Simulation summary

Calculations on Fe3Ni (P4/mmm) with G0W0 from PBEsol yield a hot-electron inelastic scattering length at 2 eV by G0W0 starting from PBEsol of 0.8 nm, a τh at 2 eV (G₀W₀, PBEsol starting point) of 2.8 fs and an IMFP of majority-spin electrons relative to minority-spin electrons at 2 eV (single-shot GW, PBEsol orbitals) of 28.3.

With G0W0 from PBEsol, we obtain for RuWTa₄ (#65) (start: PBEsol) a hot-electron inelastic scattering length at 2 eV by G0W0 starting from PBEsol of 5.0 nm, a τh at 2 eV (G₀W₀, PBEsol starting point) of 7.3 fs, a hole IMFP at 2 eV from PBEsol-based G0W0 of 2.1 nm and a hot-electron inelastic scattering length at 5 eV by G0W0 starting from PBEsol of 0.9 nm.